r²SCAN run on Ga at the (10-12)[1-210] symmetric tilt grain boundary of hcp Ru, substituting for Ru 3.4 Å from the boundary plane, one solute atom per 0.69 nm² (remark: this method missed its lab check) finished: solute segregation energy, referenced to a substitutional site in bulk Ru (negative values favour segregation) = -0.16 eV